Computed values

crystal & case & functional & remark & cobalt 2p3/2 core-electron binding energy shift (ΔCEBE) from the same level in the substrate [eV] \\
\hline
clean Co(0001) surface & surface Co atom (bonded to 9 Co, and to 2 C and Ru of the adsorbate; 0.1 Å above the adsorbate-free surface's top heavy atom) beside intact adsorbed tricarbonyl(1,3-cyclohexadiene)ruthenium, coverage 1.19 per nm² & PBEsol ΔSCF on r²SCAN+rVV10 geometries & its lab check passed, but had no case like this; about the mean of a spin-split line & -0.04 \\